Q: What does dielectric-dependent PBE0 give for amorphous Si0.7Al0.3O1.85 on monolayer MoTe2 (remark: a learned potential made the glass; this method failed its lab check)?
A: The theoretical E_g,ins is 8.938 eV.

Q: What does dielectric-dependent PBE0 give for amorphous Hf0.8B0.2O1.9 on GaN (remark: a learned potential made the glass)?
A: The theoretical E_g,ins is 6.321 eV.

Q: What does dielectric-dependent PBE0 give for a film of amorphous Ti₀.₈Al₀.₂O₁.₆₃N₀.₁₈ on GaN (remark: a learned potential made the glass)?
A: The theoretical E_g,ins is 4.287 eV.

Task: estimate the dielectric-dependent PBE0 result for a film of amorphous GeMgO₃ on 4H-SiC (remark: a learned potential made the glass).
Answer: theoretical E_g,ins 5.931 eV

Task: estimate the dielectric-dependent PBE0 result for a film of amorphous Zr₀.₉Ga₀.₁O₁.₉₅ on 4H-SiC (remark: a learned potential made the glass).
Answer: theoretical E_g,ins 5.646 eV

Q: What does dielectric-dependent PBE0 give for a film of amorphous Ga₀.₉Al₀.₁O₁.₅ on Si (remark: a learned potential made the glass; this method failed its lab check)?
A: The theoretical E_g,ins is 4.931 eV.

Task: estimate the dielectric-dependent PBE0 result for a film of amorphous Sr₀.₆Ta₀.₄O₁.₆ on Si (remark: a learned potential made the glass; this method failed its lab check).
Answer: theoretical E_g,ins 6.164 eV

Q: What does dielectric-dependent PBE0 give for a film of amorphous La₀.₆Al₀.₄O₁.₅ on 4H-SiC (remark: a learned potential made the glass)?
A: The theoretical E_g,ins is 5.968 eV.

Q: What does dielectric-dependent PBE0 give for a film of amorphous Lu₀.₇Hf₀.₃O₁.₆₅ on GaN (remark: a learned potential made the glass)?
A: The theoretical E_g,ins is 5.794 eV.

Task: estimate the dielectric-dependent PBE0 result for a film of amorphous Al₀.₆Hf₀.₄O₁.₄₆N₀.₁₆ on GaN (remark: a learned potential made the glass).
Answer: theoretical E_g,ins 6.114 eV

Task: estimate the dielectric-dependent PBE0 result for a film of amorphous Nb₀.₉Nd₀.₁O₂.₄ on 4H-SiC (remark: a learned potential made the glass; 4f levels left out).
Answer: theoretical E_g,ins 5.385 eV

Task: estimate the dielectric-dependent PBE0 result for a film of amorphous La₀.₇Sr₀.₃O₁.₃₅ on GaN (remark: a learned potential made the glass).
Answer: theoretical E_g,ins 4.760 eV

Task: estimate the dielectric-dependent PBE0 result for a film of amorphous Ti₀.₉Ta₀.₁O₂.₀₅ on 4H-SiC (remark: a learned potential made the glass).
Answer: theoretical E_g,ins 4.653 eV

Q: What does dielectric-dependent PBE0 give for a film of amorphous In₀.₅Y₀.₅O₁.₂₉N₀.₁₄ on GaN (remark: a learned potential made the glass)?
A: The theoretical E_g,ins is 3.418 eV.

Q: What does dielectric-dependent PBE0 give for amorphous Al0.5Ti0.5O1.5N0.17 on monolayer WSe2 (remark: a learned potential made the glass; this method failed its lab check)?
A: The theoretical E_g,ins is 4.870 eV.

Q: What does dielectric-dependent PBE0 give for a film of amorphous Al₀.₆Mg₀.₄O₁.₃ on 1L WS₂ (remark: a learned potential made the glass; this method failed its lab check)?
A: The theoretical E_g,ins is 6.855 eV.